Calculated properties

r²SCAN+rVV10 run on MgCl2·6H2O (space group C2/m) finished: dE_g/dP = 118 meV/GPa, computed band gap volume deformation potential = -2.86 eV, computed direct band gap deformation potential ∂E_g,dir/∂ln V = -2.81 eV, bulk modulus under hydrostatic loading = 24.2 GPa
r²SCAN run on orthorhombic Bi1 Fe2 Y6 (space group Immm, No. 71) finished: computed band gap in the presence of spin-orbit coupling = 0.00 eV
r²SCAN run on AlB2-type YB2 finished: L* = 65, CIELAB a* = 0.00, color parameter b* = 6, CIE 1976 a,b chroma = 6
r²SCAN run on Sr3Au2Zn3 (space group Cmcm) finished: plasma frequency = 3.19 eV, RMS Fermi velocity = 4.04 ×10⁵ m/s, ρλ = 22.0 ×10⁻¹⁶ Ω m², lowest Drude plasma frequency = 2.21 eV, highest plasma frequency ω_p in any direction = 3.92 eV, best-axis ρλ = 14.8 ×10⁻¹⁶ Ω m²
r²SCAN+rVV10 shifted to the HSE06 gap run on monoclinic C11H16BrN (space group P21, No. 4) finished: refractive index in the long-wavelength limit = 1.69, electronic contribution to the dielectric constant = 2.87, n at 589 nm = 1.72, birefringence Δn at long wavelengths = 0.092, refractive-index anisotropy at 589 nm = 0.102, Abbe's number = 33
r²SCAN+U run on cubic Ba1 La7 Mn8 O24 (space group Pm-3m, No. 221) finished: volume per atom = 12 Å³ per atom
r²SCAN run on hexagonal La1 Mg3 Pd2 (space group P6/mmm, No. 191) finished: average partial charge on lanthanum by Bader partitioning = 1.38 e, average partial charge on magnesium by Bader partitioning = 1.31 e, average partial charge on palladium by Bader partitioning = -2.65 e
r²SCAN + SOC run on triclinic C28H20N4O10 (space group P-1, No. 2) finished: spin splitting ΔE_VB = 0.00 meV, coefficient α of the SOC-induced valence-band spin splitting = 0.00 eV Å, spin splitting Δ_CB = 0.00 meV, spin-splitting strength α in the conduction band = 0.00 eV Å
r²SCAN run on trigonal Hg2 S3 Zn1 (space group P3m1, No. 156) finished: elastic shear modulus = 18.5 GPa, modulus of elasticity = 50.5 GPa, negative ratio of transverse to axial strain = 0.37, ρ = 6.56 g/cm^3, bulk modulus under hydrostatic loading = 62.4 GPa, Ranganathan–Ostoja-Starzewski anisotropy index = 1.2
r²SCAN run on trigonal O2 Se1 Sm2 (space group P-3m1, No. 164) finished: electron density-of-states effective mass = 0.98 mₑ, electron effective density of states (Nc) at 300 K = 2.5e+19 cm^-3, splitting between the lowest and second-lowest conduction bands = 2.06 eV, m_h* = 0.83 mₑ, hole density-of-states effective mass = 1.9 mₑ, effective density of states in the valence band at 300 K = 6.8e+19 cm^-3
r²SCAN+U run on orthorhombic Mg4 Mo3 O12 (space group Pnma, No. 62) finished: average atomic basin volume of magnesium from Bader analysis = 4.7 Å3, average atomic basin volume of molybdenum from Bader analysis = 10.9 Å3, average atomic basin volume of oxygen from Bader analysis = 15.1 Å3
r²SCAN run on CrFe14Ga (space group Cmmm) finished: volume per atom = 12 Å³ per atom